Computed values

With r²SCAN, we obtain for Os diffusing interstitially in TiSi [Pnma, #62] (lattice constants b < c < a) a Bader charge on Os at the saddle point of -1.86 e, a transition-state osmium magnetic moment of 0 Bohr magnetons, a relaxation volume ΔV_rel at the transition state of 24.2 Å3, a minimum Os-Ti distance at the transition state of 2.11 Å and a minimum Os-Si distance at the transition state of 2.26 Å. Calculations on Os diffusing interstitially in Ti₂CN [I4₁/amd, #141] (atomically ordered alloy) with r²SCAN yield a Q_Bader(Os), lowest-energy state of 0.16 e, a μ(Os) in the lowest-energy state of 0 Bohr magnetons, a defect-induced volume change upon relaxation, lowest-energy state of 26.3 Å3, a nearest osmium-nitrogen separation in the lowest-energy state of 1.92 Å, a nearest osmium-carbon separation in the lowest-energy state of 1.92 Å and a nearest osmium-titanium separation in the lowest-energy state of 2.10 Å.